MACE-MPA-0 (machine-learned potential) gives LuSc₅Se₄O₄ [P-1] a Voigt–Reuss–Hill shear modulus of 25.00 GPa, a polycrystalline Young's modulus (Hill) of 66.30 GPa, an isotropic Poisson ratio (VRH) of 0.326, a polycrystalline longitudinal elastic wave velocity v_l of 4.226 km s⁻¹, a transverse acoustic velocity v_T in polycrystalline form of 2.148 km s⁻¹ and a θ_D from the mean sound velocity of 278.4 K.
rigid-ion Morse (force field) gives nickel titanium oxide [R32] (ordered, space group R32, 88% unlike pairs) (remark: not the ground state) a Voigt–Reuss–Hill shear modulus of 97.00 GPa, a polycrystalline Young's modulus (Hill) of 250.4 GPa, an ω_max(Γ) of the simulation cell of 806.5 1/cm, an E_rel (reference: R-3 ordering, 25% unlike pairs) of -13.46 meV/atom, an isotropic Poisson ratio (VRH) of 0.291 and a polycrystalline longitudinal elastic wave velocity v_l of 8.095 km s⁻¹.
PET-OMat-S (machine-learned potential) predicts that TaCr₅ [Cmmm] has a Voigt–Reuss–Hill shear modulus of 95.64 GPa, a polycrystalline Young's modulus (Hill) of 249.8 GPa, an isotropic Poisson ratio (VRH) of 0.306, a polycrystalline longitudinal elastic wave velocity v_l of 5.973 km s⁻¹, a transverse acoustic velocity v_T in polycrystalline form of 3.157 km s⁻¹ and a θ_D from the mean sound velocity of 450.1 K.
MACE-MPA-0 (machine-learned potential) predicts that Ge3Sn8C [P3m1] has a Voigt–Reuss–Hill shear modulus of 13.46 GPa, a polycrystalline Young's modulus (Hill) of 36.61 GPa, an elastic stiffness c11 of 63.54 GPa, an elastic stiffness c12 of 35.02 GPa, an elastic stiffness c13 of 29.56 GPa and an elastic stiffness c33 of 75.76 GPa.
DFT (r2SCAN) predicts that NpN [Fm-3m] (remark: doubtful) has a Voigt–Reuss–Hill shear modulus of 49.91 GPa, a polycrystalline Young's modulus (Hill) of 136.9 GPa, an elastic stiffness c11 of 316.5 GPa, an elastic stiffness c12 of 107.3 GPa, an elastic stiffness c44 of 28.89 GPa and an isotropic Poisson ratio (VRH) of 0.371.
SevenNet-l3i5 (machine-learned potential) gives Ta₂Au₂C [R-3m] a Voigt–Reuss–Hill shear modulus of 47.89 GPa, a polycrystalline Young's modulus (Hill) of 132.9 GPa, an elastic stiffness c11 of 248.5 GPa, an elastic stiffness c12 of 160.2 GPa, an elastic stiffness c13 of 167.0 GPa and an elastic stiffness c33 of 310.5 GPa.
In the lab, CO2 (solid, Pa-3) shows a Young's modulus of 13.12 GPa (80 K). r²SCAN+D3(BJ) predicts that carbon dioxide [P4₂/mnm] has a Voigt–Reuss–Hill shear modulus of 4.68 GPa, a polycrystalline Young's modulus (Hill) of 12.03 GPa, an elastic stiffness c11 of 10.72 GPa, an elastic stiffness c12 of 7.89 GPa and an elastic stiffness c13 of 8.25 GPa.
MACE-MPA-0 (machine-learned potential) gives Sc₅Ag₄Cd [P4/mmm] a Voigt–Reuss–Hill shear modulus of 33.61 GPa, a polycrystalline Young's modulus (Hill) of 86.91 GPa, an elastic stiffness c11 of 96.26 GPa, an elastic stiffness c12 of 55.52 GPa, an elastic stiffness c13 of 57.49 GPa and an elastic stiffness c33 of 95.93 GPa.